DFT results

* TaPtSi (Pnma, no. 62): HISS+SOC computed bandgap 0.00 eV
* Pd4Te (P-42_1c, no. 114), (001) surface, d_slab = 5.7 Å: r2SCAN+SOC E_vac − EF 4.70 eV